Calculated properties

Al3K2 (space group I4/mmm) / PET-OMat-S (machine-learned potential) / lowest q = 0 optical phonon frequency ν_opt (minus sign if imaginary): 48.22 cm⁻¹